Computed values

Compound & Space group & Theory & Remark & Result & experiment \\
\hline
MoO2 & Pa-3 & r²SCAN & - & density 6.776 g/cm³; mean distance to the nearest neighbour 2.046 Å; lattice constant a 5.006 Å; mean distance from the Mo site to its 6 nearest neighbours 2.046 Å & MoO2 (monoclinic, P21/c): density 6.34 g/cm³ \\
Ti$_3$Ir$_2$Cu & No. 164 & r²SCAN & - & density 11.13 g/cm³; mean distance to the nearest neighbour 2.646 Å; lattice constant a 4.358 Å; lattice constant c 5.365 Å; mean distance from the Ir site to its 11 nearest neighbours 2.784 Å & - \\
Ga$_2$AlTe$_4$ & No. 1 & GGA-PBEsol & - & density 5.221 g/cm³; mean distance to the nearest neighbour 2.651 Å; lattice constant a 6.850 Å; lattice constant b 6.855 Å; lattice constant c 9.469 Å & - \\
Li$_2$CdSiS$_2$Se$_2$ & No. 5 & HSE & - & density 3.529 g/cm³; mean distance to the nearest neighbour 2.295 Å; lattice constant a 12.49 Å; lattice constant b 5.616 Å; lattice constant c 5.604 Å; β of the conventional cell 115.7 ° & - \\
Au$_6$ZnGa & No. 47 & GGA-PBEsol & - & density 16.70 g/cm³; mean distance to the nearest neighbour 2.756 Å & - \\
Sr$_2$TiSnO$_6$ & No. 225 & r²SCAN & - & density 5.719 g/cm³; mean distance to the nearest neighbour 2.134 Å; lattice constant a 7.982 Å; mean distance from the Sr site to its 12 nearest neighbours 2.822 Å & - \\
LaNi$_4$Pb & No. 65 & GGA-PBEsol & - & density 10.04 g/cm³; mean distance to the nearest neighbour 2.541 Å; lattice constant a 5.126 Å; lattice constant b 9.062 Å; lattice constant c 4.137 Å; mean distance from the Pb site to its 8 nearest neighbours 2.672 Å & - \\
LuNi2 Laves phase & Fd-3m & GGA-PBEsol & doubtful & density 11.49 g/cm³; mean distance to the nearest neighbour 2.604 Å; lattice constant a 6.965 Å; mean distance from the Lu site to its 16 nearest neighbours 2.920 Å & a = 7.085 Å (C15 Cu2Mg type) \\
WNb$_2$Pt & No. 38 & r²SCAN & - & density 14.04 g/cm³; mean distance to the nearest neighbour 2.756 Å; lattice constant a 4.351 Å; lattice constant b 8.858 Å; lattice constant c 6.932 Å; mean distance from the Nb site to its 12 nearest neighbours 2.904 Å & - \\
V$_4$C$_3$O & No. 166 & r²SCAN & - & density 5.881 g/cm³; mean distance to the nearest neighbour 2.043 Å; lattice constant a 2.921 Å; lattice constant c 29.32 Å; mean distance from the V site to its 6 nearest neighbours 2.086 Å & - \\
Cr$_4$Mg & No. 87 & r²SCAN & - & density 6.183 g/cm³; mean distance to the nearest neighbour 2.496 Å; lattice constant a 6.620 Å; lattice constant c 2.847 Å; mean distance from the Mg site to its 14 nearest neighbours 2.735 Å & - \\
TiIrCu4 & F-43m & r²SCAN & - & density 11.00 g/cm³; mean distance to the nearest neighbour 2.497 Å; lattice constant a 6.684 Å; mean distance from the Ti site to its 16 nearest neighbours 2.802 Å & - \\
Mg$_3$P$_2$O$_8$ & No. 64 & r²SCAN & - & density 3.439 g/cm³; mean distance to the nearest neighbour 1.650 Å; lattice constant a 5.884 Å; lattice constant b 10.90 Å; lattice constant c 7.913 Å; mean distance from the P site to its 4 nearest neighbours 1.549 Å & Mg3P2O8 (farringtonite, P21/c): density 2.76 g/cm³ (calculated from X-ray cell) \\
carbon dioxide-III & No. 64 & HSE06+D3 & - & density 1.607 g/cm³; mean distance to the nearest neighbour 1.162 Å; lattice constant c 6.555 Å; shortest distance from C to another atom 1.162 Å & CO2 (solid, Pa-3): density 1.6 g/cm³ \\
LiZn5Ga4 & R-3m & r²SCAN & - & density 6.378 g/cm³; mean distance to the nearest neighbour 2.699 Å; lattice constant a 2.962 Å; lattice constant c 62.96 Å; mean distance from the Li site to its 12 nearest neighbours 2.857 Å & - \\
HfVSi4C6 & Cm & r²SCAN & - & density 4.987 g/cm³; mean distance to the nearest neighbour 1.917 Å; lattice constant a 5.546 Å; lattice constant b 9.611 Å; lattice constant c 5.527 Å; β of the conventional cell 110.7 ° & - \\
CrCo5Cu2 & I4/mmm & r²SCAN & doubtful & density 8.759 g/cm³; mean distance to the nearest neighbour 2.473 Å; lattice constant a 3.497 Å; lattice constant c 14.69 Å; mean distance from the Co site to its 12 nearest neighbours 2.512 Å & - \\
Al$_2$BN$_2$Sb & No. 156 & r²SCAN & - & density 4.418 g/cm³; mean distance to the nearest neighbour 1.903 Å; lattice constant a 3.139 Å; lattice constant c 18.90 Å; mean distance from the Sb site to its first shell of neighbours 2.169 Å & - \\
La$_3$Au$_3$Sb$_2$AsH$_3$ & No. 146 & r²SCAN & - & density 9.069 g/cm³; mean distance to the nearest neighbour 2.202 Å; lattice constant a 7.782 Å; lattice constant c 13.92 Å; mean distance from the Sb site to its 3 nearest neighbours 2.758 Å & - \\
Nb$_2$Ru$_5$Ni & No. 47 & r²SCAN & - & density 11.01 g/cm³; mean distance to the nearest neighbour 2.691 Å; lattice constant a 3.834 Å; lattice constant b 3.848 Å; lattice constant c 7.666 Å; mean distance from the Ni site to its 12 nearest neighbours 2.699 Å & - \\
Zn$_2$Sn$_2$As$_3$P & No. 5 & r²SCAN & - & density 5.269 g/cm³; mean distance to the nearest neighbour 2.450 Å; lattice constant a 13.02 Å; lattice constant b 5.816 Å; lattice constant c 5.802 Å; β of the conventional cell 116.4 ° & - \\
IrCoSi4 & R-3m & r²SCAN & - & density 7.257 g/cm³; mean distance to the nearest neighbour 2.332 Å; lattice constant a 3.844 Å; lattice constant c 38.99 Å; mean distance from the Ir site to its 8 nearest neighbours 2.452 Å & - \\
CeSF & P63/mmc & GGA-PBEsol & - & density 5.899 g/cm³; mean distance to the nearest neighbour 2.562 Å; lattice constant a 4.051 Å; lattice constant c 7.572 Å; mean distance from the Ce site to its 3 nearest neighbours 2.339 Å & CeSF (tetragonal PbFCl type, P4/nmm): density 5.67 g/cm³ (X-ray density) \\
La$_3$CuTiS$_7$ & No. 173 & HSE & - & density 4.543 g/cm³; mean distance to the nearest neighbour 2.410 Å; lattice constant a 10.36 Å; lattice constant c 5.924 Å; mean distance from the Ti site to its 4 nearest neighbours 2.245 Å & - \\